## Ba2MnSbSe5 (Cmc21)
r²SCAN+rVV10 results
states at the Fermi level: 0.41 per eV per atom

## MgMn₂Fe₂(PO₄)₄ (No. 6)
r²SCAN+U results
mean electron effective mass: 2.90 m_e

## CeLu3Ru3 (R3m), 99Ru Mössbauer spectrum
DFT (r2SCAN) results
isomer shift against Ru metal (Ru): -0.11 mm/s
quadrupole coupling (Ru): 1.02 mm/s
field gradient Vzz (Ru): 13.1 ×10²¹ V/m²
field gradient's asymmetry (Ru): 0.23

## Ca₂Zn₆Ga (No. 164)
DFT (r2SCAN) results
formation energy: -0.3 eV/atom

## (NO)(BrOF4) (Pnma)
r²SCAN+rVV10 shifted to the HSE06 gap results
refractive index at 589 nm (along a): 1.79
refractive index at 589 nm (along b): 1.90
refractive index at 589 nm (along c): 1.86

## LaPt₃Ge₂ (No. 194)
DFT (r2SCAN) results
interband ε2 (0.5 eV): 74
interband ε2 (0.75 eV): 43
interband ε2 (1 eV): 29
interband ε2 (1.25 eV): 17
interband ε2 (1.5 eV): 12
interband ε2 (2 eV): 12

## HfRuIrAl (No. 216)
DFT (r2SCAN) results
bulk over shear modulus: 1.76
longitudinal sound speed: 5.46 km/s
transverse sound speed: 3.11 km/s
mean sound speed: 3.45 km/s
Debye temperature: 415 K
minimum lattice thermal conductivity: 1.1 W/(m K)

## La₂Pt₃InSi₄ (No. 115)
DFT (r2SCAN) results
colour CIELAB (L*): 73
colour CIELAB (a*): 0.00
colour CIELAB (b*): -2
colour CIELAB (C*): 2

## Sr2Cu3InGa4 (P-4m2)
DFT (r2SCAN) results
plasma frequency: 5.21 eV
rms Fermi velocity: 7.04 ×10⁵ m/s
resistivity times mean free path: 13.2 ×10⁻¹⁶ Ω m²
lowest plasma frequency: 4.13 eV
highest plasma frequency: 5.68 eV
resistivity times mean free path along best axis: 10.8 ×10⁻¹⁶ Ω m²

## Ag₆CdF₁₂ (No. 148)
DFT (r2SCAN) results
net magnetic moment: 0.2 μB/atom

## La2MgRh3Ge4 (P-4m2)
DFT (r2SCAN) results
field gradient Vzz (La): 5.72 ×10²¹ V/m²
field gradient's asymmetry (La): 0.43
quadrupole coupling size (La): 28.5 MHz
highest NQR line (La): 5.99 MHz
field gradient Vzz (Mg): 0.19 ×10²¹ V/m²
field gradient's asymmetry (Mg): 0.00

## WCrIr₆ (No. 123)
DFT (r2SCAN) results
mean Bader basin volume (W): 11.8 Å³
mean Bader basin volume (Cr): 9.0 Å³
mean Bader basin volume (Ir): 15.5 Å³